| compound | symmetry | case | theory | result | expt. |
|---|---|---|---|---|---|
| ThB6 | Pm-3m | neutral B vacancy, 28-atom cell | MS2 | density of states within about 0.4 eV of the Fermi level 0.182 states/eV per atom | - |
| 4H-SnS2 | - | two-dimensional structure, number of layers: 1 | HSE06 hybrid DFT | calculated smallest direct gap 2.724 eV | bulk SnS2 (CdI2 type, P-3m1): smallest direct gap = 2.88 eV (single crystal, forbidden direct transitions, optical absorption) |